DFT results

We ran r²SCAN+rVV10 on the reaction Si-H + HBr → Si-Br + H2 of one molecule with one Si-H bond in hydrogenated amorphous silicon carbide (SiC:H) with 42% H (modelled as Si40C44H60) (at one 1.5 Å bond picked for a low transition state, with the attacked Si bonded to 1 H and 3 C, and the leaving H to 1 Si, in the product) (remark: the glass is a bond-switching model) and found that its distance of the molecule's bromine atom from the attacked silicon atom is 2.29 Å. When the reaction Si-H + HBr → Si-Br + H2 of one molecule with one Si-H bond in hydrogenated amorphous silicon, with 10% H (modelled as H12Si108) (at one 1.5 Å bond picked as typical, with the attacked Si bonded to 2 H and 2 Si, and the leaving H to 1 Si, in the product) is calculated with r²SCAN+rVV10 (remark: a learned potential made the glass; the molecule splits at another bond first), the distance of the molecule's bromine atom from the attacked silicon atom is 2.22 Å.